First-principles data

We ran PBEsol ΔSCF on HSE06 geometries on an O atom (bonded to 3 Al at 1.80 to 1.87 Å; 2.7 Å from the defect's centre; 4.6 Å into the amorphous Al2O3 from the interface) at an O vacancy (charge +2; 4.4 Å into the amorphous Al2O3 from the interface) in a stack of a-Al$_{2}$O$_{3}$ on a-SiO$_{2}$ (remark: atoms' shifts narrowly missed their lab check; one small model of the interface; includes a wider rearrangement of the stack) and found that its core-level O 1s binding-energy shift (relative to the same atom without the defect) is 2.80 eV, its initial-state part of the O 1s shift (relative to the same atom without the defect) is 2.85 eV and its final-state (screening) part of the O 1s shift (relative to the same atom without the defect) is -0.05 eV.
When an O atom (in C2H6AlO3; bonded to 2 O) of the adsorbed product of the step O-AlMe2* + O3 → O-AlMe(CH2-OOOH)* (earlier: AlMe3 monomer binds at O-H and loses Me as CH4) on hydroxylated α-cristobalite SiO$_{2}$(101) (single silanols, 4.9 OH/nm²) (coverage 0.61 per nm²) is calculated with HSE06 ΔSCF on r2SCAN+rVV10 geometries (remark: its lab check passed, but had no case like this; the product may have lower forms; less sure, as electrons probably drifted into a level that the hole pulls down), the core-level O 1s binding energy (from the vacuum level of the adsorbate-free surface, calibrated to one measured line) is 540.61 eV and the core-level O 1s binding-energy shift (relative to the substrate's own line) is 2.66 eV.
We ran r²SCAN on the bcc tungsten (001) junction containing 8.3 oxygen atoms per square nanometre at the interface (listed from the bottom up, close-packed rows parallel) (remark: an idealized interface; a lower structure may exist) and found that its net Bader charge per area of the O is -9.8 e/nm².
When an O atom (bonded to 4 In; 2.81 Å from the defect) at an O vacancy (charge +2; the missing O was bonded to 3 In and 1 Zn; nearest metals In at 2.4 Å, In at 2.5 Å, In at 2.6 Å, Zn at 2.8 Å and In at 3.5 Å) in amorphous In-Ga-Zn oxide (In:Ga:Zn = 3:1:2) is calculated with r²SCAN (remark: not checked against measurements; a learned potential made the glass; without the cell's charged background, about 0.2 eV higher per unit of positive charge; with the core hole its sign may differ), the initial-state O 1s binding-energy shift (relative to its element's mean in the defect-free film) is 0.04 eV and the initial-state O 1s binding-energy shift (relative to the same atom without the defect) is 0.29 eV.
We ran r2SCAN ΔSCF on r2SCAN+rVV10 geometries on a surface Ru atom (bonded to H, 6 Al and 4 Ru, and to Si of the adsorbate; 0.1 Å above the adsorbate-free surface's top heavy atom; one of 2 alike) beside reacted trisilylamine (split into H4NSi3 (on Al and Ru) and 5 × H (on Ru)) on bare RuAl (110) substrate (coverage 1.00 per nm²) (remark: its lab check passed, but had no case like this; its calibration, in a metal, may not carry over; other products may be lower) and found that its core-level Ru 3d5/2 binding energy (from the Fermi level, calibrated to one measured line) is 278.91 eV.
When an O vacancy holding one H in amorphous In-Ga-Zn oxide (In:Ga:Zn = 1:1:4) (mean over 3 sites with 1 Ga + 2 Zn around the site) is calculated with HSE (remark: a learned potential made the glass; not checked against measurements; leaves out levels buried in the valence band; some of its traps are shallow in r2SCAN, and may ionise in a larger cell), the filled Kohn-Sham defect level relative to the conduction band minimum (charge -1) is -0.80 eV.
When polar o-HfO$_{2}$ co-doped with cation-site V (6.25%) and anion-site N (3.12%) (stress-free, one quasi-random Hf30V2O62N2 cell, lowest unconstrained path found for polarization reversal in 32 formula units) is calculated with HSE06 on r2SCAN+rVV10 geometries (remark: not checked against measurements; the saddle is unconfirmed), the switching barrier is 27.6 meV per formula unit.
We ran LAK on r2SCAN geometries on S-substituted GaAs (F-43m, As-site dopant fraction 6.25%, dopant concentration 1.4×10²¹ cm⁻³) (periodic array of neutral dopants, at the undoped r2SCAN lattice, no spin-orbit coupling) (remark: not checked against measurements) and found that its shift of the valence band edge on doping (aligned at the host's cores) is -0.149 eV, its spectral weight kept by the valence band edge is 95 %, its share of the valence band edge on S is 2.4 %, its shift of the conduction band edge on doping (aligned at the host's cores) is -0.274 eV, its spectral weight kept by the conduction band edge is 91 % and its share of the conduction band edge on S is 4.5 %.
We ran PBEsol on HSE06 geometries on a gallium–nitrogen divacancy (V$_{\mathrm{Ga}}$–V$_{\mathrm{N}}$) in GaN (charge +2, spin 1, about Cs symmetry, nucleus: N with 3 Ga at 1.87 to 1.89 Å, 3.39 Å from the atom with the most spin) and found that its isotropic ¹⁴N hyperfine coupling a is 13.7 MHz, its axial ¹⁴N hyperfine coupling b (A∥ = a + 2b) is 6.48 MHz, its quadrupole coupling eQVzz/h of ¹⁴N is 0.45 MHz and its net spin on the atom (in its Voronoi cell) is 0.292 electrons.
When Co_2 cluster on the clean Ti-terminated TiN(111) surface (lowest form found, unreacted with the surface) is calculated with r2SCAN+rVV10 (remark: this method missed its lab check; the slab's magnetism may be an artefact; its magnetic state differs between methods; the reference is hcp Co, though this method puts fcc lower), the energy per atom relative to the bulk metal is 0.60 eV.
We ran HSE06-D3//r2SCAN+rVV10 on Pt(MeCp)Me3 adsorbed on amorphous Al2O3 with 7.2 F per nm² (coverage 0.90 per nm², intact) (remark: not checked against measurements; one small patch, and a learned potential made the glass; the surface is metastable, as it has a lower form) and found that its adsorption energy (negative if bound) is -1.21 eV.
We ran harmonic transition-state theory on rev-vdW-DF2 on CCO(a) → C2(a) + O(a) on the Rh(211) facet (remark: this method missed its lab check on barriers) and found that its log10 of the forward rate constant in s⁻¹ (200 °C) is -7.0, its log10 of the forward rate constant in s⁻¹ (300 °C) is -3.6, its log10 of the forward rate constant in s⁻¹ (400 °C) is -1.3 and its log10 of the backward rate constant in s⁻¹ (300 °C, per site at unit coverages) is -2.9.